Simulation summary

- gaseous Rh(allyl)(CO), name: (allyl)(carbonyl)rhodium: binary-encounter-Bethe (BEB) theory on G0W0 levels//ωB97X-D3(BJ) (remark: not checked against measurements) peak total electron-impact ionization cross section 18.9 Å², electron energy at the peak of the ionization cross section 75 eV
- single Ag atom adsorbed on Ta(110) at a biaxial strain of −1.5%: r²SCAN+rVV10 distance to the nearest Ta atom (at the easiest hop's saddle) 2.72 Å, height above the clean surface's outermost atom (at the easiest hop's saddle) 2.25 Å, Bader charge (at the easiest hop's saddle) -0.36 e, magnitude of its Hirshfeld spin moment (at the easiest hop's saddle) 0.00 μB
- amorphous oxide of Ga and Zn in the atomic ratio 5:1, Ga atom (bonded to 4 O at 1.83 to 1.86 Å) (the higher in coupling of 2 such), defect-free, melt-quenched sample 6: DFT-r2SCAN (remark: such values missed their lab check; a learned potential made the glass) quadrupole coupling C_Q of ⁷¹Ga 11.4 MHz, field-gradient asymmetry η 0.09
- heavily doped ZnSe (F-43m) with 1.56% substitution of Se by N ([N] = 3.4×10²⁰ cm⁻³), periodic neutral impurities, r2SCAN lattice of the undoped host, spin-orbit coupling neglected: DFT-r2SCAN (remark: not checked against measurements) band velocity relative to the undoped band's (corrected for the array's band folding, at the Fermi surface) 0.96, spectral weight kept by the unfolded band (at the Fermi surface) 96 %, share of the band on N (at the Fermi surface) 2.0 %, share of the band on the replaced atom before doping (at the Fermi surface) 1.2 %
- monoclinic ZrO2 (P21/c), F on O's site next to Ga on Zr's site, charge -1, spin 1/2, on the O site with 3 Zr at a mean 2.09 Å, about C1 symmetry, nucleus: O with 1 Ga at 1.92 Å and 2 Zr at 2.01 to 2.11 Å, 1.92 Å from the atom with the most spin: r²SCAN on HSE06 geometries (remark: this charge is never the stable one) quadrupole coupling eQVzz/h of ¹⁷O -1.84 MHz, net spin on the atom (in its Voronoi cell) 0.048 electrons
- cubic Sc2O3, Rh_Sc center, site 8a, first coordination shell 6 × O, average site–O distance 2.12 Å: DFT-HSE06 emission width at 300 K (hole capture at charge -1) 0.79 eV
- chlorinated α-Al2O3(0001) slab with a terminal Cl density of 5.1 nm⁻² and a bridging OH density of 5.1 nm⁻², surface Al atom (bonded to 3 O and Cl, and to O of the adsorbate; 1.9 Å below the adsorbate-free surface's top heavy atom; one of 2 alike) beside the adsorbed product of the step O-H* + Ti(OiPr)4 → O-Ti(OiPr)3* + iPrOH, surface coverage 0.73 nm⁻²: r²SCAN ΔSCF on r²SCAN+rVV10 geometries (remark: its lab check passed, but had no case like this; its calibration, in a metal, may not carry over; the product may have lower forms) core-level Al 2p3/2 binding energy (from the vacuum level of the adsorbate-free surface, calibrated to one measured line) 81.61 eV
- 3C-SiC (space group F-43m) doped with 3.0×10²¹ cm⁻³ Pb occupying 6.25% of the C sites, neutral dopants in a periodic supercell, undoped r2SCAN lattice parameters, without SOC: LAK on r²SCAN geometries (remark: not checked against measurements; the doped cell is a semimetal; the valence band edge is ill-defined) calculated mean energy of the lowest impurity band in the gap (above the valence band edge) 0.71 eV, calculated bottom of the lowest impurity band in the gap (above the valence band edge) 0.49 eV, calculated top of the lowest impurity band in the gap (above the valence band edge) 1.21 eV, filling of the lowest impurity band in the gap 100 %, share on Pb of the lowest impurity band in the gap 33 %, share on Pb's neighbors of the lowest impurity band in the gap 24 %
- the reaction Rh(acac)(CO)2* → Rh(CH3C(O)CHC(CH2)O)(CO)2* + H* on Rh(211) precovered with 4.5 Si per nm², 1.78 nm² cell, acac: acetylacetonate: r²SCAN+rVV10//rev-vdW-DF2 (remark: the same calculation in rev-vdW-DF2 missed its lab check on clean surfaces' barriers; the slab's lower magnetic state isn't used) activation barrier from the adsorbed reactant 0.63 eV, energy of the transition state relative to the gas-phase reactant -3.70 eV, energy of the transition state less that on the clean surface, both relative to the gas 0.60 eV
- the reaction SiIOH* → OH* + SiI* on Si-terminated tetragonal MoSi2(112): harmonic transition-state theory on optB88-vdW//rev-vdW-DF2 (remark: the same calculation in rev-vdW-DF2 missed its lab check on barriers) log10 of the forward rate constant in s⁻¹ (200 °C) 8.2, log10 of the forward rate constant in s⁻¹ (300 °C) 8.9, log10 of the forward rate constant in s⁻¹ (400 °C) 9.5
- amorphous In-Zn oxide (In:Zn = 1:2), O atom (of a hydroxyl; neighbours Zn at 1.95 Å (which has 4 O), Zn at 1.97 Å (4 O), Zn at 2.03 Å (4 O); H at 1.028 Å; 1.03 Å from the defect) at interstitial H (charge +1; as a hydroxyl; nearest metals Zn at 2.3 Å, Zn at 2.4 Å, Zn at 2.6 Å, Zn at 2.6 Å and Zn at 2.6 Å), 1 eV broadening, energy scale calibrated to ZnO's measured peak: r²SCAN with half a core hole (remark: such values missed their lab check; a learned potential made the glass) onset of the O K-edge absorption (where the cross-section reaches 0.25 Mb) 533.83 eV, centroid of the O K-edge absorption (over 528 to 548 eV) 540.36 eV, peak energy of the O K-edge absorption (1st of 2 peaks) 537.0 eV, peak energy of the O K-edge absorption (2nd of 2 peaks) 541.3 eV
- F on O's site in amorphous In-Ga-Zn oxide (In:Ga:Zn = 2:1:3), at an O site originally bonded to Zn at 1.98 Å, Zn at 2.08 Å, In at 2.17 Å, In at 2.22 Å: HSE06 (relaxed in HSE06) (remark: a learned potential made the glass; not checked against measurements; one site in one model) Fermi level, counted upwards from the conduction band minimum, at which the ion takes two electrons and parts into a neutral O vacancy and a distant ion (charge +1) 1.00 eV
- amorphous SiO2 on an amorphous InGaZnO4 substrate (structural model 2), O atom (bonded to 1 C at 1.24 Å and 1 Zn at 1.97 Å with an angle of 144°; bonded to the added C; 4.6 Å into the amorphous InGaZnO4 from the interface) at C on O's site with added F (charge +5; 4.4 Å into the amorphous InGaZnO4 from the interface) in a stack: PBEsol ΔSCF on HSE06 geometries (remark: atoms' shifts narrowly missed their lab check; one small model of the interface; includes a wider rearrangement of the stack; an unsure alignment; atoms move off their sites) core-level O 1s binding-energy shift (relative to the same atom without the defect) 2.01 eV, initial-state part of the O 1s shift (relative to the same atom without the defect) 1.40 eV, final-state (screening) part of the O 1s shift (relative to the same atom without the defect) 0.61 eV
- amorphous oxide of In and Zn in the atomic ratio 5:1, pristine structure: DFT-r2SCAN (remark: such values missed their lab check, which had only other elements; a learned potential made the glass) mean size of the quadrupole coupling C_Q of ¹¹⁵In (mean over 7 quenched samples) 203 MHz, mean size of the quadrupole coupling C_Q of ¹¹⁵In (lowest of 7 quenched samples) 188 MHz, mean size of the quadrupole coupling C_Q of ¹¹⁵In (highest of 7 quenched samples) 210 MHz, scatter (1σ) of the mean size of the quadrupole coupling C_Q of ¹¹⁵In (over 7 quenched samples) 8 MHz
- α-Ga2O3 in space group R-3c with Sb on 1.56% of its Ga sites, N(Sb) = 6.5×10²⁰ cm⁻³, periodic neutral impurities, r2SCAN lattice of the undoped host, spin-orbit coupling neglected: DFT-r2SCAN (remark: not checked against measurements; the conduction band edge is ill-defined) shift on doping of the lowest level into which the conduction band edge splits -1.088 eV, spectral weight of the lowest level into which the conduction band edge splits 23 %, shift on doping of the second-lowest level into which the conduction band edge splits 0.236 eV, spectral weight of the second-lowest level into which the conduction band edge splits 77 %
- amorphous oxide of Ga and Zn in the atomic ratio 1:5, O atom (bonded to 1 Ga and 2 Zn at 1.83 to 2.02 Å), defect-free, melt-quenched sample 6: HSE06 on r²SCAN geometries (remark: such values missed their lab check; a learned potential made the glass; the sign means little, as η is near 1) quadrupole coupling C_Q of ¹⁷O -3.93 MHz
- subsurface interstitial O under the W(110) surface, the most weakly bound atom of an adsorbed layer of 10.5 O atoms/nm² (6 per cell), with the others left on the surface, most stable site 2.15 to 4.3 Å deep: RPBE on rescaled rev-vdW-DF2 geometries (remark: the same calculation in rev-vdW-DF2 missed its lab check on pure metals) energy relative to O on the surface 4.65 eV
- In-Ga-Zn oxide (amorphous, 1:4:1 metal atomic ratio), Ga atom (bonded to 4 O; 3.01 Å from the defect) at interstitial H (charge -1; as a hydroxyl; nearest metals Zn at 2.3 Å, Ga at 2.3 Å, In at 2.5 Å, Ga at 2.8 Å and Ga at 3.0 Å): DFT-r2SCAN (remark: such values missed their lab check; a learned potential made the glass; metals trap two of the electrons, and in HSE06 such forms are almost never as stable as charge +1) quadrupole coupling C_Q of ⁷¹Ga 14.9 MHz, field-gradient asymmetry η 0.23
- Mo (Im-3m), Al-Ti pair (Al on Mo's site and Ti on Mo's site), 108-site supercell, 5.23 Å apart, on lattice sites 5.23 Å apart, sharing no host neighbours: DFT-r2SCAN (remark: this method missed its lab check on indium's pairs in Cu and Ag) binding energy (positive if they attract) -0.019 eV
- single Pt atom adsorbed on Ni(111) at a biaxial strain of −1.5%: RPBE (remark: the same calculation in r2SCAN+rVV10 missed its lab check on metal adatoms) adsorption energy from the free atom (negative if bound) -4.083 eV
- amorphous oxide of In and Zn in the atomic ratio 1:1, O atom (bonded to 3 In and 1 Zn; 3.60 Å from the defect) at an O vacancy (charge 0; the missing O was bonded to 3 In; nearest metals In at 2.0 Å, In at 2.3 Å, In at 2.6 Å, Zn at 3.2 Å and Zn at 3.3 Å): LAK on r²SCAN geometries (remark: such values missed their lab check; a learned potential made the glass; it may ionize in a larger cell) quadrupole coupling C_Q of ¹⁷O 2.69 MHz
- the aqueous cleavage of the Si-N bond of Si(NHSiH3)(NH2)2-NHSiH3 (a cluster model of silicon nitride) by H3PO4 with H3O⁺, 3 further explicit waters, etchant at 1 mol/L, its parts already together, associative path: B3LYP-D4/C-PCM (remark: this method missed its lab check; probably overstates the barrier, as another protonated group would leave first; ωB97M-V's Si-N barriers are far below those from measured etch rates) Gibbs energy rise at 25 °C (between the two points that set ωB97M-V's barrier) 27.8 kJ/mol
- diamond(100)-(2×1) with 1 H per dimer carbon (2 per dimer), etch step (*C)2(*CH)CH + HCl(g) → (*C)(*CH)CHCl + *CH (HCl breaking the C-C back bond), simulation box with 1.01 nm² in-plane area: r²SCAN+rVV10 (remark: its k-points omit Γ, so the gap may be too wide) highest occupied level of the slab (before the step, relative to vacuum) -4.66 eV, lowest unoccupied level of the slab (before the step, relative to vacuum) -0.30 eV
- subsurface interstitial Cl under the Si/Ti-terminated Ti5Si3(0001) surface, 2.1 Cl atoms/nm², most stable site 2.15 to 4.3 Å deep: rev-vdW-DF2 (remark: this method missed its lab check on pure metals) absorption energy (Cl taken from gaseous HCl minus ½ H2, negative if exothermic) -1.04 eV, energy relative to Cl on the surface 1.79 eV
- In-Ga-Zn oxide (amorphous, 3:1:2 metal atomic ratio), O atom (bonded to 2 In and 1 Ga; 2.93 Å from the defect) at an O vacancy (charge +2; the missing O was bonded to 2 In and 1 Zn; nearest metals Zn at 2.2 Å, In at 2.6 Å, In at 2.6 Å, Zn at 2.9 Å and In at 3.1 Å): HSE06 on r²SCAN geometries (remark: such values missed their lab check; a learned potential made the glass) quadrupole coupling C_Q of ¹⁷O 5.19 MHz
- the reaction Rh(CH2CHCH2)(CO)2* → Rh(CH2CHCH)(CO)2* + H* on Si-terminated MnP-type RhSi(011) (axes b < a < c) precovered with 7.6 I per nm², 1.58 nm² cell: rev-vdW-DF2 (remark: this method missed its lab check on clean surfaces' barriers; the layer rearranges into a higher form than its reference, and a lower one may exist; only an estimate, as no saddle converged) energy of the transition state relative to the gas-phase reactant 2.10 eV
- wet-etch step in which aqueous OH⁻ breaks the Si-O bond of the SiO2 cluster model Si(OSiH3)F2-OSiH3, 6 extra explicit H2O, [etchant] = 1 M, associative pathway: r²SCAN-D4/SMD//B3LYP-D4 (remark: this method missed its lab check) Gibbs energy of the third intermediate relative to the separated reactants (adduct, 25 °C) 5.4 kJ/mol, Gibbs energy of the fourth transition state relative to the separated reactants (H transfer, 25 °C) 7.8 kJ/mol, Gibbs energy of the fourth intermediate relative to the separated reactants (adduct, 25 °C) 6.8 kJ/mol, Gibbs energy of the fifth intermediate relative to the separated reactants (adduct, 25 °C) 4.6 kJ/mol, Gibbs energy of the product complex relative to the separated reactants (25 °C) -37.4 kJ/mol
- WO3 glass, reaction W-O + NH3 → W-NH2 + H-O of one molecule with one W-O bond, attack on W bonded to 6 O, cleaving one typical 1.93 Å bond to O that bridges 2 W at 109°: r²SCAN+rVV10 (remark: not checked against measurements; a learned potential made the glass; its cells are open ones, with large voids; the search is unsure in glasses with a metal) energy of the molecule beside the bond before it reacts (relative to the free gas and the empty glass) -0.85 eV
- near-interfacial O vacancy in the am-Al2O3/ZnO(11-20) heterostructure, site in the amorphous Al2O3 film, 4.2 Å off interface 1, CN = 3 (Al): DFT-HSE06 (remark: one site in one model; one charge is only metastable; this method missed its lab check; includes rebonding) vertical level above valence band of ZnO (charge 0 to +1) 1.59 eV, relaxation energy after the vertical transition (charge 0 to +1) 1.93 eV, mass-weighted displacement ΔQ between the charge states (+1/0) 4.8 amu^½ Å
- bare wurtzite ZnO(10-10), ordered monolayer of the carboxylic acid C19H38O2 (R-COOH → RCOO* + H*, R = octadecyl, H* on a surface anion), 4.47 molecules per nm², 3 per cell: r²SCAN+rVV10 on rev-vdW-DF2 geometries (remark: not checked against measurements) reaction energy per molecule (from the uncoated surface and the gas, negative if favourable) -3.57 eV
- diamond cubic Si (No. 227), (Ni_i + As_Si) complex, total magnetization (μB): 0 for q = +1, 1 for q = 0: DD-r²SCAN (remark: the pair isn't bound at some charges; depends on the cell's size; such barriers missed their lab check, and real ones can be far lower) Marcus capture barrier (electron capture at charge +1) 0.13 eV
- wurtzite-phase Zn0.67Mg0.33O(0001) layer between two molybdenum (110) contacts held at the same potential, 8 cation planes thick, ordered alloy with zigzag chains of the rarer cation, bcc Mo strained to fit the film, single domain, at the interface that the polarization points away from: r²SCAN+rVV10 (remark: not checked against measurements; the electrode is strained by up to 5.3%; an interface reacted) areal density of contacts from the film's Mg to the electrode's Mo 9.8 per nm², shortest length of contacts from the film's Mg to the electrode's Mo 2.82 Å, mean length of contacts from the film's Mg to the electrode's Mo 3.17 Å